First-principles data

With r2SCAN+rVV10, we obtain for HfNbCN (space group R3m) (remark: doubtful: it includes the strain energy of another functional's geometry) a formation energy of -1.32 eV/atom.

With PBE, we obtain for CdS6Zn5 (space group No. 156) a formation energy of -0.78 eV/atom.

Calculations on O8Si2TaY (space group No. 119) with PBEsol (remark: doubtful: it includes the strain energy of another functional's geometry) yield a formation energy of -3.00 eV/atom.

With PBEsol, we obtain for CHfSiW (space group No. 160) a formation energy of -0.37 eV/atom.

Calculations on PbSi3Sn6 (space group No. 8) with PBEsol yield a formation energy of 0.14 eV/atom.

Calculations on Mn4N (space group Pm-3m) with SevenNet-0 (machine-learned potential) yield a formation energy of -0.15 eV/atom. When Mn4N (Pm-3m) is measured, the formation enthalpy is -127.61 kJ/mol (298 K).

With PBEsol, we obtain for BaO3Pb (space group No. 74) (input structure in space group C2/m) a formation energy of -1.80 eV/atom.

With PBEsol, we obtain for CW (space group No. 186) a formation energy of 0.48 eV/atom. As measured, CW (hexagonal, P-6m2) has a formation enthalpy of -9.1 kcal/mol.

With PBE+D3(BJ), we obtain for S3Se3Sn2V (space group No. 156) a formation energy of -0.50 eV/atom.

With PET-OMAD-S (machine-learned potential), we obtain for AsCdPRu (space group No. 160) a formation energy of 0.06 eV/atom.

With PBEsol, we obtain for CdFe2O6Si (space group No. 164) a formation energy of -1.31 eV/atom.

Calculations on KO6ScTi2 (space group No. 38) with SevenNet-l3i5 (machine-learned potential) yield a formation energy of -2.89 eV/atom.